Within r²SCAN, NaZn2ReN4 (P-1) is found to have a ρ_calc of 6.29 g/cm³ and a crystal binding energy relative to isolated atoms of 4.06 eV/atom.